Simulation summary

HSE06 on r2SCAN geometries run on reduced-density amorphous InGaZnO₄ (ρ = 4.75 g cm⁻³), O atom (bonded to 2 In and 1 Ga; 3.08 Å from the defect) at an O vacancy holding one H (charge -1; as H on metal; the missing O was bonded to 2 In and 1 Ga; nearest metals Ga at 1.8 Å, In at 2.2 Å, Zn at 2.7 Å, Ga at 3.0 Å and In at 3.2 Å) (remark: such values missed their lab check; a learned potential made the glass; it may ionize in a larger cell; metals trap two of the electrons, and in HSE06 such forms are almost never as stable as charge +1) finished: quadrupole coupling C_Q of ¹⁷O = 5.50 MHz